r2SCAN+rVV10 run on clean TiN(100), reaction Mo(cht)(CO)3 → C10H7MoO3* + H* (by C-H scission, on the surface's metal atoms; Mo(cht)(CO)3 = tricarbonyl(cycloheptatriene)molybdenum) at a full inhibitor layer of 3-hexyne (bound by hexyne → C6H9* + ½ H2; 2.8 per nm²), less one molecule per cell,, 1.78 nm² cell (remark: not checked against measurements; from a constrained structure, not a true saddle; its electronic state is in doubt; other bonds change too) finished: activation barrier from the adsorbed state = 1.57 eV
transition-state theory on optB88-vdW//r2SCAN+rVV10 run on a-MoO3 surface (4.1 OH nm⁻²) representing the native oxide of molybdenum, reaction [C2H5O]* + HfCl4 → Cl* + [C2H5O]HfCl3 at a full inhibitor layer of ethanol (bound by EtOH + OH* → C2H5O* + H2O; 3.4 per nm²), less one molecule per cell,, 1.46 nm² cell, gas at 10 Pa (remark: not checked against measurements; in the adsorbed product the ligand only bridges to the surface; no saddle was found; one patch of a glass that a learned potential made; other bonds change too; the product can fall back, so it assumes a further step that takes 1 s; the products lie above the transition state; with estimated vibrations) finished: base-10 logarithm of the per-site net rate in s⁻¹ at 150 °C, assuming no competing reactions = 0.4, base-10 logarithm of the per-site net rate in s⁻¹ at 250 °C, assuming no competing reactions = 2.4, base-10 logarithm of the per-site net rate in s⁻¹ at 350 °C, assuming no competing reactions = 3.9
transition-state theory on optB88-vdW//r2SCAN+rVV10 run on amorphous HfO2 film surface with an areal OH density of 6.7/nm², GaCl3 adsorbed on a full inhibitor layer of aniline (bound by aniline + OH* → C6H6N* + H2O; 4.2 per nm²), less one molecule per cell,, 1.19 nm² cell, gas at 10 Pa (remark: not checked against measurements; one patch of a glass that a learned potential made; with estimated vibrations) finished: base-10 logarithm of the equilibrium fractional coverage of the intact adsorbate at 250 °C, without reactions = -2.2
transition-state theory on rev-vdW-DF2//r2SCAN+rVV10 run on Ru(0001) surface covered by disordered RuO2 with 3.8 OH/nm² (Ru native-oxide model), reaction O-H* + Ru(acac)3 → O-Ru(acac)2* + Hacac (Ru(acac)3 = tris(acetylacetonato)ruthenium), 1.57 nm² cell, gas at 10 Pa (remark: not checked against measurements; its electronic state is in doubt; one patch of a glass that a learned potential made) finished: E_a,des of the gaseous product at 250 °C (Arrhenius) = 1.08 eV, log10(k_des/s⁻¹) of the gaseous product at 250 °C = 8.2
transition-state theory on optB88-vdW//r2SCAN+rVV10 run on bare Cu(100), reaction [C6H6N]* + MoCl5 → Cl* + [C6H6N]MoCl4* at a full inhibitor layer of aniline (bound by aniline → C6H6N* + ½ H2; 3.9 per nm²), 1.01 nm² cell, gas at 10 Pa (remark: not checked against measurements; from a constrained structure, not a true saddle; the top may be a constrained point on the way into the layer; with estimated vibrations) finished: log k_b (base 10, backward reaction, s⁻¹) at 400 °C = -5.8, log10 of the fraction of impinging molecules that react at 400 °C = -11.3
transition-state theory on optB88-vdW//r2SCAN+rVV10 run on bare Co(0001), reaction CoCp(CO)2 → Co(C5H5)(CO)* + CO* (CoCp(CO)2 = dicarbonyl(cyclopentadienyl)cobalt) at a full inhibitor layer of (dimethylamino)trimethylsilane (bound by SiMe3(NMe2) → SiC5H14N* + ½ H2; 2.0 per nm²), less one molecule per cell,, 1.47 nm² cell, gas at 10 Pa (remark: not checked against measurements; with estimated vibrations) finished: Arrhenius activation energy at 250 °C, relative to the adsorbed state = 0.19 eV, log10 k_fwd (k_fwd in s⁻¹, adsorbed reactant) at 250 °C = 11.3, log k_b (base 10, backward reaction, s⁻¹) at 250 °C = 8.6, log10 of the one-way (forward) rate per site in s⁻¹ at 250 °C, with no reverse reaction = 4.2
transition-state theory on rev-vdW-DF2//r2SCAN+rVV10 run on clean Ru(10-10), tetrakis(dimethylamido)hafnium adsorbed on a full inhibitor layer of (dimethylamino)trimethylsilane (bound by SiMe3(NMe2) → SiC5H14N* + ½ H2; 2.2 per nm²), less one molecule per cell,, 0.92 nm² cell (remark: not checked against measurements; crowded by its periodic images; its electronic state is in doubt; r2SCAN+rVV10's magnetism here may be an artefact; with estimated vibrations) finished: Arrhenius desorption activation energy of the intact molecule at 250 °C = 1.00 eV, log10(k_des/s⁻¹) for molecular desorption at 150 °C = 7.2, log10(k_des/s⁻¹) for molecular desorption at 250 °C = 9.5, log10(k_des/s⁻¹) for molecular desorption at 350 °C = 11.0
rev-vdW-DF2//r2SCAN+rVV10 run on hydroxylated rutile SnO2(110), with 4.7 terminal OH and 4.7 bridging OH per nm², Mo(CO)6 adsorbed, 1.29 nm² cell (remark: not checked against measurements; sensitive to the slab's thickness) finished: adsorption energy for molecular (undissociated) adsorption, negative if favourable = -0.32 eV
transition-state theory on HSE06-D3(BJ)//r2SCAN+rVV10 run on amorphous WO3 with 4.1 OH per nm² (a model of tungsten's native oxide), carrying the product of O-H* + Ru(dmpd)2 → O-Ru(dmpd)* + Hdmpd, H2 adsorbed, 1.46 nm² cell (remark: not checked against measurements; one patch of a glass that a learned potential made; the precursor's own reaction is doubtful) finished: Arrhenius desorption activation energy of the intact molecule at 250 °C = 0.48 eV, log10(k_des/s⁻¹) for molecular desorption at 150 °C = 9.9, log10(k_des/s⁻¹) for molecular desorption at 250 °C = 11.0, log10(k_des/s⁻¹) for molecular desorption at 350 °C = 11.7, log10(k_des/s⁻¹) for molecular desorption at 450 °C = 12.2
r2SCAN+rVV10 run on clean W(110), reaction AlMe2(OiPr) → AlC4H10O* + CH3* (AlMe2(OiPr) = isopropoxodimethylaluminium) at a full inhibitor layer of aniline (bound by aniline → C6H6N* + ½ H2; 2.7 per nm²), 1.48 nm² cell (remark: not checked against measurements; the inhibitors move aside, over an unknown barrier) finished: reaction energy from the separated reactants to the adsorbed products = -0.56 eV
rev-vdW-DF2//r2SCAN+rVV10 run on amorphous SiO2 film surface with an areal OH density of 4.1/nm², reaction [C8H17O3P]H* + Ru(EtCp)2 → [C8H17O3P]Ru(EtCp)* + EtCpH (Ru(EtCp)2 = bis(ethylcyclopentadienyl)ruthenium) at a full inhibitor layer of octylphosphonic acid (bound by OctPO3H2 + OH* → PC8H18O3* + H2O; 4.1 per nm²), less one molecule per cell,, 1.45 nm² cell (remark: not checked against measurements; one patch of a glass that a learned potential made; the reference layer relaxed to a lower form; the slab has a lower form) finished: reaction energy from the separated reactants to the adsorbed products = 1.91 eV
r2SCAN+rVV10 run on OH-terminated wurtzite ZnO(0001) with a bridging hydroxyl density of 5.6 nm⁻², reaction O-[C3H9Si]* + HfCl4 → O-HfCl3* + [C3H9Si]Cl at a full inhibitor layer of (dimethylamino)trimethylsilane (bound by SiMe3(NMe2) + H* → SiC3H9* + C2H7N; 2.8 per nm²), less one molecule per cell,, 1.44 nm² cell (remark: an unconfirmed saddle; the polar slab has an unscreened field) finished: reacting Si···Cl separation at the transition state = 2.18 Å, reacting Hf···O separation at the transition state = 1.95 Å, reacting Si···O separation at the transition state = 2.18 Å, reacting Hf···Cl separation at the transition state = 2.62 Å